First-principles data

monoclinic SnCdCu2Se3S (space group Cm), Na interstitial (Na_i) by the study of a defect (r2SCAN, against HSE06's band edges) → defect's formation energy in mid-gap, under the growth that favours it 1.12 eV, interstitial's formation energy in mid-gap, from its element -0.66 eV